First-principles data

Task: estimate the PET-OMat-S (machine-learned potential) result for Al₂CuRh in P4/mmm, #123.
Answer: bulk modulus 147 GPa

Q: What does r2SCAN give for Ba3SiS in Imma?
A: The bulk modulus is 28 GPa.

Task: estimate the PET-OMat-S (machine-learned potential) result for CuPt₆Cr in Fm3̄m, #225.
Answer: bulk modulus 211 GPa

Task: estimate the PET-OMat-S (machine-learned potential) result for Zn₂SbTi₃O₈ in R3̄m, #166 (keeping the Zn₂SbNi₃O₈ lattice).
Answer: bulk modulus 193 GPa